## HfO2 (space group #14), baddeleyite phase, a < b < c, β = 100°, equibiaxial tensile strain in the (100) plane, relaxed along the plane normal
r2SCAN results
remark: on a coarse k-mesh that may miss the band edges
band gap at the r2SCAN maximum stress: 4.60 eV

## reaction CH2CH* + O* → C2H2* + OH* on the Cu(111) surface
optB88-vdW//rev-vdW-DF2 results
remark: the same calculation in rev-vdW-DF2 missed its lab check
activation barrier with respect to the separately adsorbed reactants: 0.92 eV

## amorphous In-Ga-Zn-O (In:Ga:Zn = 5:1:3), Zn atom (bonded to 4 O; 2.94 Å from the defect) at an O vacancy holding one H (charge +1; as H on metal; the missing O was bonded to 1 Ga and 2 Zn; nearest metals Ga at 1.8 Å, Zn at 2.0 Å, Zn at 2.3 Å, Zn at 2.9 Å and Zn at 3.2 Å)
HSE06 on r²SCAN geometries results
remark: such values missed their lab check; a learned potential made the glass
⁶⁷Zn quadrupolar coupling constant C_Q: 25.2 MHz

## NiSi (space group #62), (100)-oriented surface, outer planes as cut: Si/Ni/Ni/Si at depths of 0.0/0.9/1.0/1.9 Å, axes: 5.2 × 3.4 × 5.6 Å
rev-vdW-DF2 results
remark: not checked against measurements
electron work function: 5.02 eV
experiment: NiSi (Pnma): work function 4.84 eV (approximate value)

## ZnF2(110), ligand transfer F* + SiHCl(CH3)2 → Cl* + SiHF(CH3)2, which hands Cl to a top Zn atom (originally bonded to 5 F), 1.65 nm² cell
transition-state theory on RPBE//r²SCAN+rVV10 results
remark: r2SCAN+rVV10 missed its lab check on barriers
log10 of the rate of passing over the activation barrier in s⁻¹ per available site, gas reactant at 1 Torr, 150 °C: -10.2
log10 of the rate of passing over the activation barrier in s⁻¹ per available site, gas reactant at 1 Torr, 250 °C: -8.2
log10 of the rate of passing over the activation barrier in s⁻¹ per available site, gas reactant at 1 Torr, 350 °C: -6.8

## ZnTe (space group #216), (111) ISF, 3% compressive strain normal to the plane, including the work done against the constant normal stress
PBEsol on r²SCAN geometries results
remark: not checked against measurements
fault energy per unit area: 32.5 mJ/m²

## a free-standing (010) film of 6 cation layers cut from polar orthorhombic (Pca21) ZrO2, polar axis c, with 2 H2O taken up on each face per 27 Å² cell
one-shot HSE06 on r²SCAN+rVV10 orbitals and geometries results
remark: not checked against measurements; sensitive to the arrangement of H; the k-mesh can miss a band edge
mean electron affinity χ of the two faces, referenced to the bulk conduction band minimum: 2.34 eV

## NH2/H-terminated Si(100)-(2×1) (one of each per dimer, all NH2 on the same side of the dimer row), reaction N-H* + AlMe3 → N-AlMe2* + CH4 (first ligand exchange), cell area 1.18 nm²
transition-state theory on HSE06-D3(BJ)//r²SCAN+rVV10 results
remark: r2SCAN+rVV10 missed its lab check on barriers
log10 of the pseudo-first-order rate constant (s⁻¹) for reaction of a free site with the gas at 1 Torr and 300 °C: 1.7
log10 of the pseudo-first-order rate constant (s⁻¹) for reaction of a free site with the gas at 1 Torr and 400 °C: 1.3
log10 of the rate constant (s⁻¹) for reaction from the adsorbed state at 100 °C: -1.2
log10 of the rate constant (s⁻¹) for reaction from the adsorbed state at 200 °C: 1.8
log10 of the rate constant (s⁻¹) for reaction from the adsorbed state at 300 °C: 3.7
log10 of the rate constant (s⁻¹) for reaction from the adsorbed state at 400 °C: 5.0